{"formula": "ZrN", "sg": "Fm-3m", "case": "on the lattice of TiN", "xc": "DFT-PBEsol", "elastic constant C44 [GPa]": 126.4, "Poisson's ratio (Hill average)": 0.330, "longitudinal speed of sound in a polycrystal [km/s]": 10.37, "transverse speed of sound in a polycrystal [km/s]": 5.230, "elastic Debye temperature [K]": 830.5, "lab value": "unstrained ZrN (B1, Fm-3m): Debye temperature 515 K (calorimetric, computed per mole of metal atoms, not per mole of all atoms, low-temperature specific heat)"}
{"formula": "orthorhombic Ru₃Ir", "sg": "Pmm2, no. 25", "xc": "DFT-PBE", "remark": "doubtful", "mean Fermi velocity [10⁵ m/s]": 5.282}